Simulation summary

revTPSS run on fcc Cu finished: D(E) averaged from about 0.2 eV below to about 0.2 eV above EF = 0.294 states/eV per atom, average Fermi velocity = 11.03 10⁵ m/s